First-principles data

formula, symmetry, system, functional, result
BeSiB, No. 216, constrained to the BeAlB lattice, HISS, calculated energy band gap 0.00 eV
LuInTe2, No. 160, -, DFT-PBEsol, bulk elastic modulus 34 GPa